DFT results

Formula	Space group	Theory	Result
AgAu₂InMg₂Y₃	Amm2	r2SCAN	gold electric field gradient (V_zz) 20.7 ×10²¹ V/m²; Au quadrupolar asymmetry parameter η_Q 0.17; Au quadrupolar coupling magnitude 273 MHz; highest Au NQR frequency 137 MHz
F₈Hg₂KRh	P2/m	r2SCAN	mercury electric field gradient (V_zz) -14.6 ×10²¹ V/m²; Hg quadrupolar asymmetry parameter η_Q 0.99
Sr₂CmOsO₆	P2₁/c	r2SCAN	osmium electric field gradient (V_zz) 1.57 ×10²¹ V/m²; Os quadrupolar asymmetry parameter η_Q 0.48
GdHgRbS₃	Cmcm	r2SCAN+rVV10	mercury electric field gradient (V_zz) -25.9 ×10²¹ V/m²; Hg quadrupolar asymmetry parameter η_Q 0.24; Hg quadrupolar coupling magnitude 242 MHz; highest Hg NQR frequency 122 MHz
AuScTe₂	P4̄2₁m	r2SCAN+rVV10	gold electric field gradient (V_zz) 6.72 ×10²¹ V/m²; Au quadrupolar asymmetry parameter η_Q 0.00; Au quadrupolar coupling magnitude 88.9 MHz; highest Au NQR frequency 44.5 MHz
AuCuHf₂	P4mm	r2SCAN	gold electric field gradient (V_zz) -13.9 ×10²¹ V/m²; Au quadrupolar asymmetry parameter η_Q 0.00
PdPt₂Y	P4/mmm	r2SCAN	platinum electric field gradient (V_zz) -13.5 ×10²¹ V/m²; Pt quadrupolar asymmetry parameter η_Q 0.14
Al₂PtY	Cmcm	r2SCAN	platinum electric field gradient (V_zz) 12.3 ×10²¹ V/m²; Pt quadrupolar asymmetry parameter η_Q 0.10
PtTa₂V	P4₂/mmc	r2SCAN	vanadium electric field gradient (V_zz) -0.35 ×10²¹ V/m²
hcp Au	P6₃/mmc	r2SCAN	gold electric field gradient (V_zz) 1.73 ×10²¹ V/m²; Au quadrupolar asymmetry parameter η_Q 0.18; Au quadrupolar coupling magnitude 22.9 MHz; highest Au NQR frequency 11.5 MHz
Ca₈PtSn₂	C2/m	r2SCAN	platinum electric field gradient (V_zz) 4.83 ×10²¹ V/m²; Pt quadrupolar asymmetry parameter η_Q 0.02
Au₂Pd₃Ta	Cmmm	r2SCAN	gold electric field gradient (V_zz) -7.15 ×10²¹ V/m²; Au quadrupolar asymmetry parameter η_Q 0.94